First-principles data

Task: estimate the PET-OMat-S+D3(BJ) (machine-learned potential) result for Ba2HgO3 (R-3m) (remark: without LO-TO splitting).
Answer: highest zone-center phonon 635 cm-1

Task: estimate the LDA result for CuAgCdSnS4 (I-4) (remark: without LO-TO splitting).
Answer: highest zone-center phonon 334 cm-1

Q: What does GGA-PBEsol give for Sc4AuZn3 (P4/mmm) (remark: without LO-TO splitting)?
A: The highest zone-center phonon is 244 cm-1.

Task: estimate the GGA-PBEsol result for cubic perovskite MgSnO3 (remark: without LO-TO splitting).
Answer: highest zone-center phonon 783 cm-1

Task: estimate the GGA-PBEsol result for Zr2AlSiGe (Imm2) (remark: without LO-TO splitting).
Answer: highest zone-center phonon 415 cm-1

Task: estimate the r²SCAN result for ZrPd (P4/nmm) (on the lattice of TaPd) (remark: without LO-TO splitting).
Answer: highest zone-center phonon 252 cm-1

Task: estimate the vdW-DF3-opt1 result for CsClF6 (R-3) (remark: without LO-TO splitting).
Answer: highest zone-center phonon 577 cm-1

Task: estimate the Stillinger-Weber (force field) result for CdHg5S4Te2 (P3m1) (+2% uniaxial strain along [11-20]) (remark: without LO-TO splitting).
Answer: highest zone-center phonon 355 cm-1

Task: estimate the optB88-vdW result for AuSn2 (R-3m) (+1.5% shear strain between [11-20] and [0001]) (remark: without LO-TO splitting).
Answer: highest zone-center phonon 97 cm-1

Q: What does SevenNet-0+D3(BJ) (machine-learned potential) give for GeInSbSe (P3m1) (remark: without LO-TO splitting)?
A: The highest zone-center phonon is 237 cm-1.

Task: estimate the GGA-PBEsol result for RbNaMgO2 (C2/c) (-1.5% biaxial strain in the (001) plane) (remark: without LO-TO splitting).
Answer: highest zone-center phonon 573 cm-1

Task: estimate the r2SCAN+D3(BJ) result for H2SO4 (C2/c) (at 1.5 GPa) (remark: without LO-TO splitting).
Answer: highest zone-center phonon 3124 cm-1